Simulation summary

compound, symmetry, functional, static dielectric constant
LuB3O6, Cc, r²SCAN, 7.4